DFT results

formula, symmetry, theory, energy of formation [eV per atom]
C2 Si1 Ta1, "P6₃mc, hexagonal", PBEsol, 0.10
Ga1 N5 Sc2 Y2, "Cm, monoclinic", PBEsol, -1.52